PBE0 run on monoclinic zinc metasilicate pyroxene finished: Eg^PBE0 = 6.28 eV